Simulation summary

Calculations on SnSi5 in Cmc21, #36 with DFT (r2SCAN) yield a density of states within about 0.4 eV of the Fermi level of 0.047 states/eV per atom. With HISS, we obtain for neutral carbon at an interstitial site (C(i)) in Mg2Ag3In in Cmmm, #65 (36-site supercell) a density of states within about 0.4 eV of the Fermi level of 0.221 states/eV per atom. With DFT-PBEsol, we obtain for antiperovskite Cr3GaN in Pm-3m a density of states within about 0.4 eV of the Fermi level of 1.050 states/eV per atom. Calculations on a platinum-for-tin substitution (Pt(Sn)) in hexagonal Fe3Sn (1 of 6 replaced) with DFT-PBEsol yield a density of states within about 0.4 eV of the Fermi level of 0.818 states/eV per atom, a spin polarisation near the Fermi level of -9.29 % and a largest spin moment on one atom of 2.247 μB. Calculations on Zr5Al3N in P63/mcm, #193 with HSE12 yield a density of states within about 0.4 eV of the Fermi level of 0.425 states/eV per atom. Calculations on a selenium-for-nitrogen substitution (Se(N)) (site 1 of 4) in Hf6TiN7 in R-3m, #166 (x_Se = 4.76%) with DFT (r2SCAN) yield a density of states within about 0.4 eV of the Fermi level of 0.329 states/eV per atom. Calculations on a neutral nitrogen vacancy (V(N)) (site 5 of 8) in Y3Sc5N8 in Cm, #8 (32-site supercell) with DFT-PBEsol yield a density of states within about 0.4 eV of the Fermi level of 0.165 states/eV per atom. Calculations on a neutral niobium vacancy (V(Nb)) (site 2 of 2) in Nb4AuZnC2 in P-6m2, #187 (32-site supercell) with hybrid DFT (HSE06) yield a density of states within about 0.4 eV of the Fermi level of 0.404 states/eV per atom. Calculations on a nickel-for-copper substitution (Ni(Cu)) in TiCu2Al in Fm-3m, #225 (1 of 16 replaced) with hybrid DFT (HSE06) yield a density of states within about 0.4 eV of the Fermi level of 0.304 states/eV per atom. With DFT (LDA), we obtain for a bromine-for-chlorine substitution (Br(Cl)) in Cs2NbClI5 in I4mm, #107 (1 of 4 replaced) a density of states within about 0.4 eV of the Fermi level of 0.786 states/eV per atom. With r²SCAN+SOC, we obtain for Pd3Au2Al in Cmmm, #65 a density of states within about 0.4 eV of the Fermi level of 0.287 states/eV per atom. With SCAN, we obtain for IrCoRhAl4 in Amm2, #38 a density of states within about 0.4 eV of the Fermi level of 0.387 states/eV per atom. With DFT-PBEsol, we obtain for a neutral Co vacancy in CuCo2O4 in Fd-3m (28-atom cell) a density of states within about 0.4 eV of the Fermi level of 0.851 states/eV per atom, a spin polarisation near the Fermi level of -9.40 %, a net spin moment of the cell of 3.011 μB and a largest spin moment on one atom of 0.294 μB. With mBEEF, we obtain for D03 Mg3Y in Fm-3m, #225 a density of states within about 0.4 eV of the Fermi level of 0.420 states/eV per atom. With EV93, we obtain for FeSi2 in P4/mmm a density of states within about 0.4 eV of the Fermi level of 0.398 states/eV per atom. Calculations on WMo15 in Cmmm, #65 with optPBE-vdW yield a density of states within about 0.4 eV of the Fermi level of 0.673 states/eV per atom. With BEEF-vdW, we obtain for a tin-for-aluminum substitution (Sn(Al)) (site 3 of 3) in BaSc4Al5 in P4/mmm, #123 (1 of 20 replaced) a density of states within about 0.4 eV of the Fermi level of 0.667 states/eV per atom. With mBEEF, we obtain for a neutral tin vacancy (V(Sn)) in La5Sn2O12 in C2/m, #12 (38-site supercell) a density of states within about 0.4 eV of the Fermi level of 0.883 states/eV per atom. With DFT (r2SCAN), we obtain for a neutral oxygen vacancy (V(O)) in Ca3InO in Pm-3m, #221 (35-site supercell) a density of states within about 0.4 eV of the Fermi level of 0.562 states/eV per atom. Calculations on an arsenic-for-cobalt substitution (As(Co)) in Co2AlSi2 in P-3m1, #164 (x_As = 8.33%) with DFT-PBEsol yield a density of states within about 0.4 eV of the Fermi level of 0.295 states/eV per atom. Calculations on NiZrGeAs in P4/nmm, #129 with BEEF-vdW yield a density of states within about 0.4 eV of the Fermi level of 0.644 states/eV per atom. Calculations on Pr3Tl in Pm-3m with v2-sregTM yield a density of states within about 0.4 eV of the Fermi level of 2.972 states/eV per atom, a spin polarisation near the Fermi level of 69.34 % and a largest spin moment on one atom of 2.242 μB. With hybrid DFT (HSE06), we obtain for a boron-for-carbon substitution (B(C)) in Si5C in P-4m2, #115 (1 of 8 replaced) a density of states within about 0.4 eV of the Fermi level of 0.067 states/eV per atom. Calculations on Ru5Sn7 in I4mm, #107 with LAK (remark: doubtful: the average over energy may be far from the value at the Fermi level itself, and can even change the other way) yield a density of states within about 0.4 eV of the Fermi level of 0.637 states/eV per atom.